First-principles data

With r2SCAN meta-GGA, we obtain for Ru₃OsGa₄Al₄ in C2, no. 5 a bulk modulus B_0 of 189 GPa.
Calculations on MgSnSbAs in I2₁2₁2₁, no. 24 (wavelength: 850, thickness: 1000, diameter: 20, bias: 1, gap: HSE06, bands: hse06) with a photodiode's simulation (drift-diffusion, with HSE06's gap and carriers and r2SCAN's spectrum) yield a photodiode f_3dB of 36.71 GHz, a quantum efficiency at a wavelength of 850 nm of 98 %, a product of 3 dB bandwidth and QE of 36.10 GHz and a J_sat of 2825.5 A/cm².